We ran r²SCAN on NaGeSi5 (space group Pnma) and found that its total magnetic moment per atom is 0.00 μ_B/atom. When Ra2LuPaO6 (space group Fm-3m) is calculated with PBE0, the total magnetic moment per atom is 0.00 μ_B/atom. When CoSc2RhTe2 (space group P-4m2) is calculated with r²SCAN, the total magnetic moment per atom is 0.00 μ_B/atom. When Ti3Sb4O12 (space group I-43d) is calculated with r²SCAN, the total magnetic moment per atom is 0.00 μ_B/atom. We ran r²SCAN on Li6BeO4 (space group C2/c) and found that its total magnetic moment per atom is 0.00 μ_B/atom. We ran r²SCAN on ThNi2Si2 (space group I4/mmm) and found that its total magnetic moment per atom is 0.00 μ_B/atom. We ran HSE06 on KGaSi7Te12 (space group P1) and found that its total magnetic moment per atom is 0.00 μ_B/atom. We ran PBEsol on Ca7Si16O39 (space group R3) and found that its total magnetic moment per atom is 0.00 μ_B/atom. When ThBeSbN (space group P4/nmm) is calculated with r²SCAN, the total magnetic moment per atom is 0.00 μ_B/atom. We ran r²SCAN on Li3BaYMg2Sb4 (space group P21/m) and found that its total magnetic moment per atom is 0.00 μ_B/atom. We ran rev-vdW-DF2 on Na2PdTeS (space group Cm) and found that its total magnetic moment per atom is 0.00 μ_B/atom. When TlAg4In3S8 (space group P-4m2) is calculated with r²SCAN+rVV10, the total magnetic moment per atom is 0.00 μ_B/atom. We ran r²SCAN on copper germanide (space group P63cm) and found that its total magnetic moment per atom is 0.00 μ_B/atom. When Th2Te5 (space group C2/m) is calculated with r²SCAN+D4, the total magnetic moment per atom is 0.00 μ_B/atom. When Ta2O3Cl3 (space group Pmmm) is calculated with HSE06, the total magnetic moment per atom is 0.00 μ_B/atom. When Be3InPS3 (space group R3m) is calculated with r²SCAN+rVV10, the total magnetic moment per atom is 0.00 μ_B/atom.